Simulation summary

[r2SCAN+rVV10] F-containing amorphous HfO2 (restructured, HF uptake of 0.8 molecules nm⁻²), cell area 1.20 nm² (remark: from a provisional projection; one patch of a glass that a learned potential made): mean ICOHP of the intact back bonds to Hf before the modification (surface O bonded to 1 H of the added atoms) = -7.41 eV, mean ICOHP of the intact back bonds to Hf after the modification (surface O bonded to 1 H of the added atoms) = -4.28 eV